TaMoRuCoRh4 (Amm2)
functional: SOGGA
mean atomic volume: 13 A^3/atom

Po2SO3 (Pn-3m, No. 224)
functional: DFT (PBEsol)
mean atomic volume: 16 A^3/atom

Sc2Cu2Al2InSn (Cmmm)
functional: MACE-MPA-0 (machine-learned potential)
mean atomic volume: 18 A^3/atom

Mo3Ge2Si4 (I4/mmm)
functional: DFT (r2SCAN)
mean atomic volume: 14 A^3/atom